Ru5Pt3 (P-6m2), +2.4% biaxial strain in the (0001) plane / r2SCAN / volume per atom 15 A^3/atom